Ga8Te5Se3 (Pm), Pm-ordered, unlike-pair fraction 47% / HSE06+D3 / energy measured from that of the Pm ordering with an unlike-pair fraction of 36%: -6.171 meV per atom